ScHfTaO6 (space group P42nm) / HSE06 / atomic volume 12 Å^3/atom
MgCrF6 (space group P312), neutral Cr interstitial, 24-atom cell, from the pure elements / r2SCAN (remark: doubtful) / E_f -6.6 eV